Simulation summary

EtOH adsorbed on hydroxylated bixbyite Y2O3(111), with 3.1 bridging OH per nm², coverage 0.52 per nm², intact by HSE06-D3//r²SCAN+rVV10 (remark: not checked against measurements; at best metastable, as a reacted form is lower in r2SCAN+rVV10; a bond of the surface opens) => adsorbate binding energy E_b (more negative = stronger binding) -1.28 eV
gas-phase reaction Sn(dmamp)2 + NH3 → Sn(NH2)(dmamp) + Hdmamp, dmamp: 1-dimethylamino-2-methyl-2-propoxo by ωB97M(2)//PBE0-D3(BJ) (remark: not checked against measurements; the saddle lies below the separated products; the barrier from the reactants' complex may be much higher) => one-step barrier height in enthalpy at 298 K with respect to the free reactants 64.2 kJ/mol
CH4 adsorbed at the bare (110) facet of NiAl, coverage 1.08 per nm², intact by r²SCAN+rVV10 => closest-contact distance between adsorbate C and surface Al atoms not bonded to each other 3.66 Å, largest C-H bond length change upon adsorption 0.003 Å
otherwise clean 2×1-reconstructed Si(001) under an in-plane strain of −3.0%, reaction H* + H* → H2(g) (recombinative desorption) at the two atoms of one dimer (Si-H and Si-H), 2.22 nm² cell by transition-state theory on r²SCAN+rVV10 (remark: this method missed its lab check on barriers) => log k (base 10, s⁻¹), 400 °C -4.4, log k (base 10, s⁻¹), 600 °C -0.3, log k (base 10, s⁻¹), 800 °C 2.3, log k (base 10, s⁻¹), 1000 °C 4.1
clean (100)-oriented TiN surface, reaction Ru(tmm)(CO)3 → Ru(tmm)(CO)2* + CO* (Ru(tmm)(CO)3 = tricarbonyl(trimethylenemethane)ruthenium) at a full inhibitor layer of pyridine (bound by pyridine → C5H4N* + ½ H2; 4.5 per nm²), less one molecule per cell,, 1.78 nm² cell by r²SCAN+rVV10 => Ru–C distance between the reacting atoms in the transition state 2.82 Å, C–Ti distance between the reacting atoms in the transition state 3.59 Å
regular Al-O bonding site near the all-amorphous interface of Al2O3 on InGa3Zn2O8, 0.1 Å into the amorphous InGa3Zn2O8 from interface 1, total charge 0, reaction: among the atoms of Al-O + H2, a step that breaks In-O and H-H and forms In-H, Zn-O and O-H by HISS (remark: one path at one site in one model; not checked against measurements) => ΔE_rxn 0.94 eV
gas-phase ligand-exchange reaction Ga(CH3)3 + AlH(CH3)2 → GaH(CH3)2 + Al(CH3)3 by ωB97X-D3(BJ) => distance between the newly bonded Ga and H atoms in the first product 1.58 Å, Mayer bond order (MBO) of the newly formed Ga–H bond in the first product 0.94, Ga Hirshfeld charge (first product) 0.47 e, Al-C bond length in the second product (bond formed by the reaction) 1.96 Å, Mayer bond index for the Al-C bond formed in the second product 1.05, Hirshfeld charge on Al in the second product 0.59 e
the reaction NH3* + F* → NH2* + HF* on Ir(211) by r²SCAN+rVV10//rev-vdW-DF2 (remark: the same calculation in rev-vdW-DF2 missed its lab check; a lower minimum lies just before the saddle) => ΔE‡ from the separately adsorbed reactants 0.91 eV
the gas-phase dissociation NiCl(OH)⁺ → Ni(OH)⁺ + Cl by ωB97M-V//ωB97X-D3(BJ) (remark: not checked against measurements) => dissociation energy (T = 0 K) 1.63 eV
a-InGaZnO (In:Ga:Zn = 4:1:1), O atom (bonded to 4 In; 3.36 Å from the defect) at an O vacancy holding one H (charge +1; as H on metal; the missing O was bonded to 3 In and 1 Ga; nearest metals In at 2.2 Å, In at 2.2 Å, In at 2.3 Å, Ga at 2.4 Å and In at 3.1 Å) by LAK on r²SCAN geometries (remark: such values missed their lab check; a learned potential made the glass) => ¹⁷O C_Q 3.20 MHz
amorphous In-Ga-Zn oxide (In:Ga:Zn = 2:1:2), 18 non-hydroxyl O atoms (those within 4 Å of the defect) at an O vacancy holding two H (charge +2; as one H on metal and a hydroxyl; the missing O was bonded to 1 In, 1 Ga and 2 Zn; nearest metals Zn at 1.8 Å, Zn at 2.0 Å, Ga at 2.2 Å, In at 2.9 Å and Zn at 3.3 Å) by r2SCAN meta-GGA (remark: not checked against measurements; a learned potential made the glass; without the cell's charged background, about 0.2 eV higher per unit of positive charge) => mean initial-state chemical shift in O 1s binding energy with respect to the same sites in the defect-free host 0.17 eV
InGaZnO4 (amorphous, quench rate = 270 K/ps), Zn atom (bonded to 4 O; 3.92 Å from the defect) at an O vacancy (charge +2; the missing O was bonded to 2 Ga and 1 Zn; nearest metals Ga at 2.1 Å, Ga at 2.7 Å, Zn at 2.7 Å, Ga at 3.4 Å and Zn at 3.9 Å) by LAK on r²SCAN geometries (remark: such values missed their lab check; a learned potential made the glass) => ⁶⁷Zn NMR quadrupolar coupling parameter C_Q -26.6 MHz
an O vacancy in amorphous In-Ga-Zn oxide (In:Ga:Zn = 5:1:6) by HSE06 (relaxed in HSE06) (remark: a learned potential made the glass; not checked against measurements) => standard deviation over sites of the lowest single-hop vacancy migration barrier, charge +2 0.23 eV
isolated S atom on suspended pristine monolayer h-BN, at the transition state for passing through by r²SCAN+rVV10 (remark: bonds of the sheet break open) => deformation energy E_def of the sheet 10.39 eV, total magnetic moment μ_tot (spin contribution) 0.00 Bohr magnetons
intermediate state in Si-O bond cleavage by HF2⁻(aq) in SiO2 represented by the cluster Si(OH)3-OSi(OH)3, 1 further explicit water, etchant at 1 mol/L, associative path; at this point: adduct by ωB97M-V/SMD//B3LYP-D4 => WBI of the Si–O bond to the leaving group 0.66, IAO net charge q(Si) of the central atom 1.91 e, IAO charge q(O) of the leaving atom -1.03 e, Si–F Wiberg index for the newly created bond 0.46
gas-phase reaction Rh(hfac)(C2H4)2 → Rh(hfac)(C2H4) + C2H4, hfac: hexafluoroacetylacetonato by a collision-limit estimate on r²SCAN-D4//PBE0-D3(BJ) (remark: not checked against measurements) => upper-limit estimate of log10(k_∞ / s⁻¹) at T = 200 °C -1.9, upper-limit estimate of log10(k_∞ / s⁻¹) at T = 300 °C 1.8, upper-limit estimate of log10(k_∞ / s⁻¹) at T = 400 °C 4.3